Computed values

At the r2SCAN with semicore states level, an In atom (bonded to 6 O at 2.07 to 2.25 Å) in InGaZnO4 (amorphous, quench rate = 3 K/ps) (defect-free, melt-quenched sample 2) (remark: such values missed their lab check, which had only other elements; a learned potential made the glass) shows a ¹¹⁵In nuclear quadrupole coupling constant (C_Q) of -143 MHz.

According to optB88-vdW//r2SCAN+rVV10, the reaction [C6H5N]H* + HfCl4 → [C6H5N]HfCl3* + HCl at a full inhibitor layer of aniline (bound by aniline + OH* → C6H6N* + H2O; 3.6 per nm²) on model of the native oxide film on cobalt, wurtzite CoO(0001) with bridging OH at a surface density of 5.7 nm⁻² (surface cell area 1.40 nm²) (remark: not checked against measurements; other bonds change too; this method nearly closes the oxide's gap) has an overall reaction energy, separated reactants to separated products of 1.55 eV.

According to rev-vdW-DF2, SiHN(CH3)2 adsorbed on Si-terminated tetragonal WSi2(112) (remark: the surface itself rearranges) has a net charge of the adsorbed species by Bader analysis of -0.42 e, a Δφ on adsorption at 1.24 nm² per adsorbate of -0.75 eV and a top harmonic vibrational frequency of the adsorbed species of 3018 cm-1.

According to optB86b-vdW, a 5-layer stack of BN in Ab Ba Ac Cb Bc stacking (bottom-up stacking notation, uppercase anions) (remark: not checked against measurements) has a lattice parameter fixed to that of the isolated monolayer of 2.510 Å, an interlayer binding energy per unit area per interface of 25.44 meV Å⁻², a potential step (top vacuum minus bottom vacuum) of 293.5 mV and a P_2D (out of plane, positive upward) of 2.599 pC/m.